First-principles data

We ran DFT (r2SCAN) on BaSr2SiO5 (Fmmm) (remark: doubtful: the cell and its end members may not have kept one structure) and found that its energy of mixing from Ba3SiO5 and Sr3SiO5 in the I4/mcm structure is 47.92 meV/atom.